DFT results

Compound, Functional, Remark, Adatom energy at the step bottom relative to the terrace [eV]
isolated Al atom adsorbed at the B-type ledge of Ru(0001) (triangular microfacet geometry), RPBE, -, -0.686
single adatom of Fe at a step of type A (square microfacet) on Au(111), RPBE, "the adatom is metastable, as it's lower once it enters or rearranges the surface", -0.700
single In adatom at a close-packed step on vicinal Al(100), r2SCAN+rVV10, -, -0.215